Simulation summary

[r²SCAN+rVV10 on rescaled r²SCAN geometries] IrO2 (P42/mnm), C bound to the O vacancy (remark: not checked against measurements): base-10 logarithm of the number of vacancies per host atom needed to bind half of the carbon atoms at 100 °C = -61.6, base-10 logarithm of the number of vacancies per host atom needed to bind half of the carbon atoms at 400 °C = -34.0, base-10 logarithm of the number of vacancies per host atom needed to bind half of the carbon atoms at 800 °C = -21.2